With vdW-DF-C09, we obtain for GaSbSeTe2 (space group R3m) (external pressure of 2 GPa) a density of states within about 0.2 eV of the Fermi energy of 0.196 states/eV per atom.

Calculations on CoCuP (space group F-43m) with WC yield a density of states within about 0.2 eV of the Fermi energy of 0.803 states/eV per atom and an average Fermi velocity of 4.498 10⁵ m/s.

With DFT (r2SCAN), we obtain for ScW5 (space group C2/m) a density of states within about 0.2 eV of the Fermi energy of 0.651 states/eV per atom, a GH of 106.5 GPa, a Hill-averaged Young's modulus of 278.2 GPa, a ν_VRH of 0.306, a vL (polycrystal) of 4.847 km s⁻¹ and a polycrystalline transverse sound velocity of 2.563 km s⁻¹.

With DFT (r2SCAN), we obtain for GaIn2Zr3 (space group P4/mmm) (-1.5% axial strain in the [100] direction) a density of states within about 0.2 eV of the Fermi energy of 0.618 states/eV per atom, an E_strain of 2.336 meV per atom and a stress along the uniaxial loading direction (positive for tension) of -2.252 GPa.

With DFT (PBEsol), we obtain for Bi2FeO6Sc (space group P4/mmm) (with the lattice vectors of Bi2FeAlO6) a density of states within about 0.2 eV of the Fermi energy of 0.375 states/eV per atom, a spin polarization P close to the Fermi level of -72.60 % and a maximum site-projected spin moment of 1.190 μ_B.

Calculations on layered perovskite MoO4Sr2 (+2% axial strain in the [001] direction) with rMGGAC yield a density of states within about 0.2 eV of the Fermi energy of 0.301 states/eV per atom.

With DFT (PBEsol), we obtain for AuGa2Ni (space group P3m1) a density of states within about 0.2 eV of the Fermi energy of 0.427 states/eV per atom.

Calculations on Mn2SiGe (space group P21) (+1.6% biaxial strain in the (001) plane, other dimensions held) with DFT (PBEsol) yield a density of states within about 0.2 eV of the Fermi energy of 0.736 states/eV per atom, a spin polarization P close to the Fermi level of -37.02 %, a maximum site-projected spin moment of 1.138 μ_B, an E_strain of 9.173 meV per atom and an avg. in-plane stress (+ = tension) of 7.372 GPa.